Simulation summary

monoclinic hafnium oxide (P21/c), complex formed by a Nb dopant on a Hf site and an O interstitial, charge -2, spin 1/2, about C1 symmetry, nucleus: Hf with 8 O at 2.07 to 2.53 Å, 3.37 Å from the atom with the most spin / hybrid DFT (HSE06) (remark: hardly checked against measurements for such a metal; the isotropic part lacks core polarization) / ¹⁷⁷Hf principal hyperfine coupling constant (smallest in magnitude): 20.1 MHz / intermediate-magnitude principal value of the ¹⁷⁷Hf hyperfine tensor: 21.2 MHz / ¹⁷⁷Hf principal hyperfine coupling constant (largest in magnitude): 21.5 MHz